[GGA-PBEsol] isolated Al adatom at the A step of stepped Pd(111) (square microfacet) (remark: the adatom is metastable, as it's lower once it enters or rearranges the surface): distance to the nearest Pd atom (at the step's foot) = 2.40 Å, Bader charge (at the step's foot) = 1.56 e, magnitude of its Hirshfeld spin moment (at the step's foot) = 0.00 μB